Compound  Space group  System  Method  Remark  Surface energy per unit area [J m-2]
(010)-oriented B2 Mn1 V1 surface  Amm2  9.0 Å slab  DFT (PBE)  doubtful: it includes the strain energy of another functional's geometry  4.0
(010)-oriented B2 Co1 Ni1 surface  Amm2  8.8 Å slab  DFT (PBE)  -  2.7
β-NaS  P63/mmc  (11-20) surface, 11.1 Å film  DFT (PBE)  doubtful: it includes the strain energy of another functional's geometry  0.4
(010)-oriented Li2 Nb1 O6 Ta1 surface  Amm2  9.8 Å slab  MACE-MPA-0 (machine-learned potential)  -  0.3